r²SCAN predicts that V2CrRu9 (P4/mmm) has a bulk modulus B of 305 GPa.
LDA predicts that Zr2BiN (P63/mmc) (remark: doubtful: it includes the strain energy of another functional's geometry) has a formation energy of -1.25 eV atom⁻¹.
PBEsol gives YLuH₂O₂S₂ (No. 6) (-1.2% isotropic strain within the (001) plane) a theoretical energy band gap of 2.45 eV.
PBEsol gives BaNiF6 (R-3m) (+4.5% biaxial strain in the (0001) plane) an average volume per atom of 14.4 Å3/atom.